Calculated properties

formula  symmetry  system  method  remark  formation energy with Fermi level in mid gap [eV]
zinc-blende GeSi  F4̄3m  Ga-on-Ge substitution (Ga_Ge), under the most favorable growth conditions for the defect  r2SCAN with HSE06 band edges  -  0.22
4H-Ge  -  substitutional In (In_Ge), 4f position, fractional coordinates 1/3, 2/3, 0.16, growth conditions that best promote this defect  r2SCAN with HSE06 band edges  -  0.41
wurtsalt ZnZrN2  P3m1  Co on Zr's site, in equilibrium with the phases into which the crystal would decompose  r2SCAN with HSE06 band edges  -  2.91
Mo₂Se₃S  P3m1  H at an interstitial site (Hᵢ), under the most favorable growth conditions for the defect  r2SCAN+rVV10 with HSE06 band edges  further charges may be stable  1.80
CuMg2InS4  I-42m  F on S's site, in the growth that favours it most  r2SCAN with HSE06 band edges  -  1.45
Sb₈Se₃S₉  P1̄  Te-on-Sb substitution (Te_Sb), Wyckoff position 2i (0.05, 0.47, 0.35), at the chemical potential limit that most favours the defect  r2SCAN+rVV10 with HSE06 band edges  -  0.44
SnSr₂O₄  Cmce  F-on-O substitution (F_O), at (0, 0.16, 0.05), Wyckoff 8f, defect E_form minimized over allowed chemical potentials  r2SCAN with HSE06 band edges  -  -0.09
ThOSe  P4/nmm  H at an interstitial site (Hᵢ), under the most favorable growth conditions for the defect  r2SCAN with HSE06 band edges  -  1.89
SnCdCu₂S₄  Pmn2₁  antisite Sn on the Cu sublattice (Sn_Cu), under the most favorable growth conditions for the defect  r2SCAN with HSE06 band edges  further charges may be stable  1.50
SrGa2O4  P21/c  interstitial O, in the growth that favours it most  r2SCAN with HSE06 band edges  further charges may be stable  2.17
orthorhombic Ca₂Si  -  B-on-Si substitution (B_Si), under the most favorable growth conditions for the defect  r2SCAN with HSE06 band edges  -  1.76
ScAgCaS₃  P2₁/m  Li-on-Ca substitution (Li_Ca), under the most favorable growth conditions for the defect  r2SCAN with HSE06 band edges  -  -0.07
TiZr₄Pb₅O₁₅  Cm  F-on-O substitution (F_O), 4b (0.17 0.24 0.32), allowed μi giving the lowest defect E_form  r2SCAN with HSE06 band edges  further charges may be stable  -0.27
CdAg₂O₄  I4₁/a  N-on-O substitution (N_O), μi fixed by the host's decomposition phases  r2SCAN with HSE06 band edges  -  4.49
CaTiTeO6  P312  La on Ca's site, in the growth that favours it most  r2SCAN with HSE06 band edges  -  -0.82
c-Zr₃N₄  -  S-on-N substitution (S_N), μi fixed by the host's decomposition phases  r2SCAN with HSE06 band edges  -  3.19